First-principles data

- LiLaVO4 in P4/nmm: HSE03 largest local magnetic moment (spin contribution) 0.740 μ_B